Simulation summary

pristine amorphous HfO2 surface, etch step *HfBr3 + HBr(g) → *HfBr3-Br + H (on 1 O), where Br is shared with Hf and Hf (HBr splitting its H-Br bond; once the site has reacted with 3 HBr), surface unit cell of 1.19 nm²
functional: RPBE//r2SCAN+rVV10
remark: not checked against measurements; a higher saddle may lie on the way; a lower path may exist; a surface atom is also pulled from its site; one patch of a glass that a learned potential made; other bonds change too; the product isn't quite the equation's; the saddle covers only a later part of the step; the saddle covers only part of the step; the saddle may be that of another motion
energy barrier for the back reaction: 0.24 eV

interfacial Ag in the Mo(110)/N-TaN(0001) coincidence interface (N-terminated TaN, WC structure type), solute coverage 1 atom per 1.05 nm², 15:14 coincidence cell, 0.4° rotation, TaN strained 1.4% and -0.7%
functional: PBEsol
remark: the same calculation in r2SCAN missed its lab check; an idealized interface, with no sites tried inside the TaN; the fracture surfaces are metastable
Rice-Wang strengthening energy per solute atom (positive = strengthening, negative = embrittling), solute remaining on the TaN surface: -0.35 eV

surface-hydroxylated m-ZrO2(-111) (4.5 OH_br/nm²), surface Zr atom (bonded to 6 O, and to F of the adsorbate; 1.6 Å below the adsorbate-free surface's top heavy atom) beside intact adsorbed BF3, surface concentration Γ = 0.75 nm⁻²
functional: PBEsol ΔSCF on r2SCAN+rVV10 geometries
remark: its lab check passed, but had no case like this; its calibration, in a metal, may not carry over; a bond of the surface opens; less sure for a transition metal in a compound
binding energy Eb of the zirconium 3d5/2 level with respect to the vacuum level of the surface without adsorbates (calibrated to one measured line): 186.03 eV

reaction CoCp(CO)2* → Co(cyclo[CCHCHCHCH])(CO)2* + H* on Co/Si-terminated CoSi(100) precovered with 6.4 Cl per nm², 1.56 nm² surface supercell
functional: harmonic transition-state theory on RPBE//rev-vdW-DF2
remark: any barrier to entering the layer is left out; may be too fast, as any rise to the separated fragments isn't counted
log₁₀ of the reaction probability per gas-surface collision at 300 °C, without blocking by the layer: -23.1